Simulation summary

With transition-state theory on r²SCAN+rVV10 (no better than guessing on published processes), we obtain for the initial uptake of GeH4 with no inhibitor on Si(100)-(2×1) surface with two Cl per dimer (one on each atom) versus an amorphous SiO2 surface with 4.1 OH sites per nm² (precursor at 10 Pa) (remark: this method missed its lab check on sticking probabilities; first steps on ideal surfaces, not a film's selectivity; one patch of a glass that a learned potential made; the limits are for a further step that takes 1 s or no time; the reference surface relaxed to a lower form; the slab has a lower form; this approach missed its lab check on selectivity; uptake on Cl-terminated Si is rough) a lower bound for the base-10 logarithm of the ratio of uptake rates on Cl-passivated Si versus SiO2 at 400 °C of -5.6, a lower bound for the base-10 logarithm of the ratio of uptake rates on Cl-passivated Si versus SiO2 at 500 °C of -6.5, a lower bound for the base-10 logarithm of the ratio of uptake rates on Cl-passivated Si versus SiO2 at 600 °C of -7.2, an upper bound on log₁₀[r_uptake(Cl-terminated Si)/r_uptake(SiO2)] at T = 400 °C of -0.5, an upper bound on log₁₀[r_uptake(Cl-terminated Si)/r_uptake(SiO2)] at T = 500 °C of -0.4 and an upper bound on log₁₀[r_uptake(Cl-terminated Si)/r_uptake(SiO2)] at T = 600 °C of -0.3.